We ran a mean-field microkinetic model on RPBE//rev-vdW-DF2 (worse than guessing on published processes) on thermal ALD of NiSi on Ni/Si-terminated NiSi(010) (axes b < a < c) from Ni(CH2CHCH2)Cp, then Si3H8 (doses: 10 Pa for 2 s then 100 Pa for 10 s, with 5 s purges) (remark: this model missed its lab check; growth from the precursor alone may be false; the precursor already loosens a ligand as it lands; the model has no sink for the precursor's carbon, so any that stays limits growth; saturation is unsure, as dense layers rebuild the surface; no growth of NiSi, with solid C favoured; that may be false, as this functional puts deposition too far uphill; not yet steady; a gap in growth may be false, as a full layer can jam in the model) and found that its net GPC (Ni, 100 °C) is 0.025 atoms/nm² and its net GPC (Si, 100 °C) is 0.025 atoms/nm².